Computed values

formula, space group, system, theory, remark, result
AlN(0001) with 0.75 F per top-layer Al atom, -, "surface F atom (bonded to Al; 0.1 Å below the adsorbate-free surface's top heavy atom; one of 2 alike) beside intact adsorbed CO, areal coverage of 1.00 per square nanometer", r²SCAN+rVV10, the slab has an unscreened polarization field; a bond of the surface opens, fluorine–aluminum bond length 1.67 Å
α-cristobalite SiO2(101) surface with 4.9 single silanol groups/nm², -, "reaction O-H* + GaCl3 → O-GaCl2* + HCl (first ligand exchange), periodic cell with a 1.63 nm² cross section", r²SCAN+rVV10, not checked against measurements, "adsorption energy E_ads of the reactant (negative = exothermic) -1.31 eV; E(separated products) − E(separated reactants) -0.54 eV; energy of the adsorbed products relative to the separated reactants, prior to desorption -0.94 eV; desorption energy of the gaseous byproduct 0.40 eV"
Ta, Im-3m, "in tension along [110], other stresses relaxed", r²SCAN, past the first instability in r2SCAN, transverse strain ε_[001] under an applied tensile strain of 7.5% -3.9 %
the reaction MoH2Cp2* → MoH2(cyclo[CCHCHCHCH])(Cp)* + H* on Si-terminated tetragonal MoSi2(112) precovered with 7.3 H per nm², -, 1.65 nm² cell, harmonic transition-state theory on rev-vdW-DF2, "this method missed its lab check on clean surfaces' barriers; the surface itself rearranges; may be too fast, as any rise to the separated fragments isn't counted", log10 k_fwd (s⁻¹) at 200 °C 1.4; log10 k_fwd (s⁻¹) at 300 °C 3.2; log10 k_fwd (s⁻¹) at 400 °C 4.5
bare monoclinic-phase ZrO2 (-111) substrate, -, "F atom (bonded to C; one of 5 alike) of intact adsorbed hexafluoroacetylacetone (enol), areal coverage of 0.75 per square nanometer", r²SCAN ΔSCF on r²SCAN+rVV10 geometries, "not checked against measurements; at best metastable, as a reacted form is lower", "F 1s chemical shift relative to F bonded to C in gas-phase Hhfac, mean over 5 alike atoms -1.38 eV; initial-state part of the F 1s shift (relative to F bonded to C in gaseous Hhfac, a mean over 5 such atoms) -0.29 eV; final-state (screening) part of the F 1s shift (relative to F bonded to C in gaseous Hhfac, a mean over 5 such atoms) -1.09 eV"
a-In-Ga-O (cation ratio In:Ga = 1:5), -, "Ga atom (bonded to 4 O; 3.85 Å from the defect) at an O vacancy (charge +2; the missing O was bonded to 3 Ga; nearest metals Ga at 2.1 Å, Ga at 2.3 Å, Ga at 2.7 Å, Ga at 2.7 Å and Ga at 3.8 Å)", r²SCAN, such values missed their lab check; a learned potential made the glass, gallium-71 quadrupolar coupling C_Q -22.0 MHz; electric field gradient asymmetry parameter 0.59
SiC, F-43m, "in tension along [221], other stresses relaxed", GGA-PBEsol, -, true tensile stress σ at ε = 15% 47.6 GPa; true tensile stress σ at ε = 17.5% 49.2 GPa; true tensile stress σ at ε = 20% 47.8 GPa
amorphous In-Zn oxide (In:Zn = 5:1), -, "In atom (bonded to 6 O at 2.03 to 2.55 Å), defect-free, quenched sample 3", r²SCAN, "such values missed their lab check, which had only other elements; a learned potential made the glass", indium-115 quadrupolar coupling C_Q -239 MHz; electric field gradient asymmetry parameter 0.55
single Ti adatom at a close-packed step of fcc Co(100), -, -, transition-state theory on RPBE, the same calculation in r2SCAN+rVV10 missed its lab check on barriers, rate constant k(25 °C) per path for terrace hops 1.7e+06 s⁻¹; rate constant k(100 °C) per path for terrace hops 2.9e+07 s⁻¹; rate constant k(250 °C) per path for terrace hops 7.4e+08 s⁻¹; rate constant k(400 °C) per path for terrace hops 4.4e+09 s⁻¹
Ru(Me-amd)2(CO)2/O2 thermal ALD process for Ru on Ru(10-15), -, "doses: 10 Pa for 2 s then 100 Pa for 10 s, with 5 s purges, Me-amd: N,N'-dimethylacetamidinate", a mean-field microkinetic model on RPBE//rev-vdW-DF2 (worse than guessing on published processes), "this model missed its lab check; every site acts as a step edge in the model; the precursor already loosens a ligand as it lands; the model has no sink for the precursor's carbon, so any that stays limits growth; saturation is unsure, as dense layers rebuild the surface; etching; that may be false, as this functional puts deposition too far uphill; the outcome rests on a by-product's vapour pressure, which is very unsure; etching may be this functional's error", net Ru growth per cycle at 400 °C -22000 atoms/nm²
"Ge(111), with one H on each top Ge atom, after adsorbing 1.6 O per nm²", -, "reaction H2O(g) → O(surface) + H2(g), 1.25 nm² cell", rev-vdW-DF2//r²SCAN+rVV10, r2SCAN+rVV10 missed its lab check on metals, "cumulative average reaction energy up to this coverage, starting from zero -0.10 eV"
O vacancy near the a-HfO2/monolayer-WS2 interface, -, "molecular O2 reference state, Fermi level at E_v of the WS2 monolayer, site bonded to 3 Hf lying 5.1 Å into amorphous HfO2 from interface 2", HSE06+D3(BJ), one site in one model; not checked against measurements, defect formation energy in charge state +1 4.49 eV; defect formation energy in charge state 0 6.84 eV
normal Si-Si bond near the SiO2/Si0.5Ge0.5(001) interface (relaxed Si0.5Ge0.5), -, "0.5 Å into the Si0.5Ge0.5 from interface 1, at a site bonded to 1 Ge + 1 O + 2 Si", HSE, one site in one model, "spin-only total magnetic moment of the supercell, charge state 0 0.00 μ_B; shortest distance across the site, Si-Si (charge state 0) 2.32 Å"
TaN, No. 187, Ta-site Hf (Hf_Ta), r²SCAN, -, Hf Bader charge 1.84 e; local magnetic moment on Hf 0 μ_B; relaxation volume 2.3 Å³; shortest hafnium-nitrogen distance 2.26 Å; shortest hafnium-tantalum distance 2.89 Å
amorphous indium zinc oxide (In:Zn = 1:5 in atomic ratio) with interstitial oxygen, -, avg. over sites, DD-PBE0 + transition-state theory with r²SCAN prefactors, a learned potential made the glass; not checked against measurements; it may sooner change its charge at most sites; a lower hop is often missed, "log10 k_hop for the excess oxide ion by its lowest-barrier hop, k in s⁻¹, q = -2, 100 °C -2.6; log10 k_hop for the excess oxide ion by its lowest-barrier hop, k in s⁻¹, q = -2, 250 °C 1.9; log10 k_hop for the excess oxide ion by its lowest-barrier hop, k in s⁻¹, q = -2, 400 °C 4.3"
"hydroxylated α-Al2O3(0001), with 15.3 bridging OH per nm²", -, "band of the antisymmetric deformation of CH3 bonded to Al (10 modes per cell) at the reacting site after the step O-SiMe3* + Al2Me6 → O-Al2Me5* + SiMe4 (earlier: SiMe3(NMe2) binds at O-H and loses NMe2 as HNMe2), 1.4 nm² cell", r²SCAN+rVV10, such values missed their lab check in r2SCAN+rVV10; the product may have lower forms, ν̃_harm of the band's lowest-wavenumber component 1437 cm-1; ω_harm (highest mode of the band) 1482 cm-1
reaction HI* → H* + I* on Ir(111) precovered with 1.9 (Cp) per nm², -, simulation cell of 1.61 nm² in the surface plane, harmonic transition-state theory on r²SCAN+rVV10//rev-vdW-DF2, "the same calculation in rev-vdW-DF2 missed its lab check on clean surfaces' barriers; the layer has a lower arrangement that the search missed; counts from the reactant's rearranged layer; the top may be too high, as its layer is in a higher form than the reactant's; the saddle is mainly another motion than the bond's breaking", "log10(k_rev/s⁻¹) at 300 °C, per site at unit coverages -6.6"
the reaction SiBr2CH3* → CH3* + SiBr2* on Si-terminated HfSi(210) (axes b < c < a), -, -, harmonic transition-state theory on RPBE//rev-vdW-DF2, -, "log10 k_fwd (s⁻¹) at 200 °C -1.2; log10 k_fwd (s⁻¹) at 300 °C 1.3; log10 k_fwd (s⁻¹) at 400 °C 3.0; log10(k_rev/s⁻¹) at 300 °C, per site at unit coverages 10.5"
a-InGaZnO (In:Ga:Zn = 5:1:3), -, "In atom (bonded to 5 O at 2.06 to 2.49 Å), quenched, defect-free, sample ID 6", r²SCAN, "such values missed their lab check, which had only other elements; a learned potential made the glass", indium-115 quadrupolar coupling C_Q -148 MHz; electric field gradient asymmetry parameter 0.87
InP, -, "In-site Tc (Tc_In), charge 0, atom: P with 1 Tc at 2.30 Å and 3 In at 2.60 Å, 2.3 Å from the defect", r²SCAN, -, ground-state partial charge on phosphorus from Bader analysis -0.68 e; change in P Bader charge relative to the perfect crystal 0.14 e
hydrolytic Zr–N bond scission by H2O in aqueous solution (oxidised zirconium nitride surface modelled as a ZrF3-NH2 cluster), -, "hydrolysis pathway, in pure water, 3 extra water molecules treated explicitly", LC-ωPBE-D3(BJ)/SMD//B3LYP-D4, "this method missed its lab check; the change with temperature is unreliable; the metal has fewer neighbors than in many solids, so may react far more easily than its film; the metal may hold too few waters; ωB97M-V's barriers on metals are below measured ones", lg(k/s⁻¹) per bond from Eyring theory in pure H2O at 80 °C 4.9; lg(k/s⁻¹) per bond from Eyring theory in pure H2O at 160 °C 6.2
"Si-doped AlAs (F-43m, 6.8×10²⁰ cm⁻³, 3.12% of As sites substituted)", -, "periodically repeated neutral dopants, lattice constants fixed at the undoped r2SCAN values, no SOC", r²SCAN, the same calculation in HSE06 missed its lab check, hole Drude effective mass 0.554 m_0; bare free-carrier plasmon energy 1.30 eV
(001)Si/HfSiO4 structure, -, O atom (bonded to 1 Si at 1.75 Å and 2 Hf at 2.09 to 2.17 Å; 1.9 Å from the defect's centre; 1.2 Å into the amorphous HfSiO4 from the interface) at an O vacancy (charge +2; 2.8 Å into the amorphous HfSiO4 from the interface) in a stack, HSE06 ΔSCF, atoms' shifts narrowly missed their lab check; one small model of the interface, O 1s chemical shift from the average binding energy in the bulk-like region of the amorphous HfSiO4 in the absence of the defect 1.35 eV
the reaction Co(CO)3(NO)* → Co(CO)2(NO)* + CO* on Si-terminated CoSi2(111) precovered with 5.4 Co per nm², -, 1.12 nm² cell, optB88-vdW//rev-vdW-DF2, the same calculation in rev-vdW-DF2 missed its lab check on clean surfaces' barriers; no saddle was found on the path, E_max(proposed path) − E(gas-phase reactant) -2.78 eV
the reaction SiH2I2* → SiH2I* + I* on Si-terminated tetragonal WSi2(112) precovered with 8.0 Cl per nm², -, 1.24 nm² cell, optB88-vdW//rev-vdW-DF2, "the same calculation in rev-vdW-DF2 missed its lab check on clean surfaces' barriers; the layer has a lower arrangement that the search missed; the surface itself rearranges; counts from the reactant's rearranged layer; the top may be too high, as its layer is in a higher form than the reactant's; may include a further rebuilding of the surface; no saddle, and the path may rise further", E_max(proposed path) − E(gas-phase reactant) 2.05 eV
β-Si3N4, -, "C-C pair (C_Si–C_Si), spin-polarized, total moment 0 μB at charge state -2 and 1 μB at charge state -3, not the lowest-energy structure but a metastable one at charge state -2", r²SCAN, it has rearranged away from the named sites; one charge is never the lowest (negative U); such energies were too low in their lab check, "vertical optical emission energy, conduction band to defect, charge -2 before capture 0.10 eV; vertical photoionization energy for electron emission from charge state -3 3.65 eV; vertical emission energy for radiative capture of a hole by the defect in charge state -3 1.34 eV; vertical optical ionization energy, hole to the valence band, initial charge state -2 4.89 eV"
bimolecular gas-phase exchange TiH2Br2 + AlH3 → TiH3Br + AlH2Br, -, -, ωB97X-D3(BJ), -, length of the new titanium–hydrogen bond in the first reaction product 1.68 Å; Mayer bond order of the new Ti-H bond in the first product 0.97; first product's Hirshfeld charge on titanium 0.49 e; d(Al–Br) of the new bond in the second product 2.25 Å; second-product Mayer bond order for the newly created Al–Br bond 1.18; Hirshfeld atomic charge of Al in the second reaction product 0.49 e
dissociation of adsorbed CH3CH2OH into adsorbed CH3CH2O and H on Cl-precovered Mo(110) (8.9 Cl atoms per nm²), -, simulation cell of 1.12 nm² in the surface plane, harmonic transition-state theory on rev-vdW-DF2, this method missed its lab check on clean surfaces' barriers, "log10 k_fwd (s⁻¹) at 200 °C 4.2; log10 k_fwd (s⁻¹) at 300 °C 5.3; log10 k_fwd (s⁻¹) at 400 °C 6.1; log₁₀ of the reaction probability per gas-surface collision at 300 °C, without blocking by the layer -8.2"
CoFe, Pm-3m, "in shear on (110) along [1-11], other stresses relaxed", GGA-PBEsol, -, "cell magnetic moment M_tot (2 atoms, 0% shear strain) 4.46 μ_B; cell magnetic moment M_tot (2 atoms, 1.4% shear strain) 4.46 μ_B; cell magnetic moment M_tot (2 atoms, 3.5% shear strain) 4.45 μ_B; cell magnetic moment M_tot (2 atoms, 7% shear strain) 4.44 μ_B; cell magnetic moment M_tot (2 atoms, 10.5% shear strain) 4.41 μ_B; cell magnetic moment M_tot (2 atoms, 14% shear strain) 4.36 μ_B"
Ni_4 cluster on the clean wurtzite ZnO(10-10) surface, -, most stable isomer lying flat on the surface, r²SCAN+rVV10, the program warned about an electronic state; the flat form isn't level, "shortest Ni-Ni distance in the cluster 2.26 Å; shortest distance to a surface O atom 1.87 Å; total Bader charge of the cluster 0.78 e; total Hirshfeld spin moment of the cluster 1.3 μ_B; E_adh, frozen free-cluster reference (positive = bound) 6.50 eV"
AlAs, No. 216, "As PKA, primary knock-on atom with 4 bonds to Al, given 18.8 eV of kinetic energy along [0.32 -0.48 1], 26° from head-on with a bonded neighbor, aimed 1.1 Å wide of the Al atom 2.2 Å ahead, one 144-atom simulation at 0 K", HSE06 on r²SCAN geometries, not checked against measurements, stored energy of the relaxed damage 5.48 eV
MoS2, -, "S PKA, 2H phase, Mo coordination 3, 150 atoms, 0 K, r2SCAN+rVV10 a and c, Miller-Bravais recoil direction [-1 0.04 0.96 0.42], 4° from the nearest bond, impact parameter 0.2 Å relative to the Mo atom 2.4 Å ahead, one trajectory, recoil energy 24.8 eV", r²SCAN molecular dynamics, -, recoil atom displacement after 444.49 fs 5.75 Å; recoil atom displacement after 663.24 fs 5.27 Å